Computed values

According to r²SCAN, La2MgGe2 (space group P4/mbm) has an interband ε2 averaged over 800–2500 nm of 14. According to r²SCAN, TiRh2 (space group Cmmm) has an interband ε2 averaged over 800–2500 nm of 39. At the r²SCAN level, the Mg-Au-Ga compound Mg3Au12Ga (space group P4/mmm) shows an interband ε2 averaged over 800–2500 nm of 23. At the r²SCAN level, the Hf-Au-Ga compound HfAuGa (space group P-6m2) shows an interband ε2 averaged over 800–2500 nm of 16. At the r²SCAN level, SrCu2Ga3 (space group P6/mmm) shows an interband ε2 averaged over 800–2500 nm of 29. According to r²SCAN, C2GeHf4 (space group Cmcm) has an interband ε2 averaged over 800–2500 nm of 24. According to r²SCAN, Sr2CuAu4Ge3 (strontium copper gold germanide) (space group P-4m2) has an interband ε2 averaged over 800–2500 nm of 25. According to r²SCAN, the Ta-Mo compound Ta2Mo3 (space group R-3m) has an interband ε2 averaged over 800–2500 nm of 42. At the r²SCAN level, the Y-Pd-Ag-In compound Y3PdAg2In3 (space group P-62m) shows an interband ε2 averaged over 800–2500 nm of 29. At the r²SCAN level, Nb6CrGa2 (space group P-62m) shows an interband ε2 averaged over 800–2500 nm of 53. According to r²SCAN, Ni2GaP (nickel gallium phosphide) (space group P2_1/c) has an interband ε2 averaged over 800–2500 nm of 32. At the r²SCAN level, the Ba-Ir-Ga compound Ba3Ir2Ga4 (space group C2/m) shows an interband ε2 averaged over 800–2500 nm of 29. At the r²SCAN level, the Zr-Pt compound Zr3Pt4 (space group R-3) shows an interband ε2 averaged over 800–2500 nm of 43. At the r²SCAN level, C2NbP2V3 (space group P3m1) shows an interband ε2 averaged over 800–2500 nm of 38. At the r2SCAN+rVV10 level, RhTiTe4 (space group C2/m) shows an interband ε2 averaged over 800–2500 nm of 13. At the r²SCAN level, LaPt2Ge3 (lanthanum platinum germanide) (space group I4/mmm) shows an interband ε2 averaged over 800–2500 nm of 27. According to r²SCAN, LaScCu2Ge2 (space group P-3m1) has an interband ε2 averaged over 800–2500 nm of 21. At the r²SCAN level, LaCrFeP2 (space group I-4m2) shows an interband ε2 averaged over 800–2500 nm of 35. According to r²SCAN, Ba2C (barium carbide) (space group P4/mmm) has an interband ε2 averaged over 800–2500 nm of 15. At the r²SCAN level, MgNiB4 (magnesium nickel boride) (space group Cmmm) shows an interband ε2 averaged over 800–2500 nm of 13. At the r²SCAN level, Zr2TiInC (zirconium titanium indium carbide) (space group P4/mmm) shows an interband ε2 averaged over 800–2500 nm of 18. At the r²SCAN level, the Y-Pd-Sn compound Y2PdSn3 (space group Cm) shows an interband ε2 averaged over 800–2500 nm of 43. At the r²SCAN level, Y2CuAl (space group P4/mmm) shows an interband ε2 averaged over 800–2500 nm of 22. According to r²SCAN, La2Rh4PdAs3 (lanthanum rhodium palladium arsenide) (space group P-4m2) has an interband ε2 averaged over 800–2500 nm of 32.